Computed values

At the r2SCAN meta-GGA level, a threefold-coordinated N with a dangling bond (bonded to three Ga) near Si$_{3}$N$_{4}$/GaN interfaces on polar GaN faces (0.8 Å into the GaN from interface 2, the N face, (000-1), of GaN against Si3N4, total charge +1, reaction: N-H + H on an anion → bare N + H2) (remark: one path at one site in one model; not checked against measurements) shows a reactant-state energy relative to the separated neutral dangling bond, H$_{2}$ gas molecule and hole at the top of the GaN valence band of -5.31 eV.